First-principles data

PBE+U gives trigonal Rb3NaCo2F8 (P-3m1, trigonal) a magnetic moment of 0.43 μB/atom.
DFT (PBE) gives hexagonal ScFe5 (P6/mmm, hexagonal) (at 4 GPa) a magnetic moment of 1.47 μB/atom.
DFT-LDA gives orthorhombic CoAg2Cu (Pmm2, orthorhombic) (at 6 GPa) a magnetic moment of 0.41 μB/atom.
vdW-DF-C09 gives tetragonal Fe2PtNi9 (P4/mmm, tetragonal) (+3% biaxial strain in the (001) plane) a magnetic moment of 0.94 μB/atom.